Calculated properties

* free-standing (111) slab of monoclinic (P21/c) Hf0.5Zr0.5O2 with 10 cation layers, Hf/Zr/Hf/Zr plane sequence, bare faces: r2SCAN+rVV10 (remark: this method missed its lab check) (d_7,8 − d_bulk)/d_bulk for cation planes numbered from the face with higher E_vac 0.1 %, (d_8,9 − d_bulk)/d_bulk for cation planes numbered from the face with higher E_vac 0.2 %, (d_9,10 − d_bulk)/d_bulk for cation planes numbered from the face with higher E_vac -0.2 %
* a free-standing (101) film of 8 cation layers cut from polar orthorhombic (Pca21) HfO2, polar axis c, with 1 × (F⁻ added on the positive face and H⁺ added on the negative face) per 36 Å² cell: r2SCAN+rVV10 (remark: not checked against measurements) interlayer relaxation between cation layers 7 and 8 relative to the bulk (numbered from the positive polar surface) -10.9 %